According to UppASD on a fit to orders in HSE06, CuNiO2 in C2/m, no. 12 has a Néel temperature T_N adopted in atomistic spin dynamics (ASD) of 518 K, a maximum magnon frequency ν_max (T = 300 K) of 48.9 THz and a linewidth of the highest-frequency magnons at 300 K of 4.3 THz.

According to UppASD on a fit to orders in HSE06, CaLaFeO4 in P4/nmm, no. 129 has a Néel temperature T_N adopted in atomistic spin dynamics (ASD) of 476 K, a maximum magnon frequency ν_max (T = 300 K) of 18.2 THz and a linewidth of the highest-frequency magnons at 300 K of 2.0 THz.

At the UppASD on a fit to orders in HSE06 level, SrLaFeWO6 in P21/m, no. 11 (couplings: orders-hse06, transition: Néel, kelvin: 300) shows a Néel temperature T_N adopted in atomistic spin dynamics (ASD) of 269 K.